Computed values

compound  space group  case  theory  mean outward relaxation of the nearest neighbours around the defect [angstrom]  maximum host-atom displacement [angstrom]
Ge1 Ni5 Si1  P4/mmm, No. 123  neutral Si(Ge) center, calculated in a cell of 28 atoms  r2SCAN meta-GGA  -0.029  0.030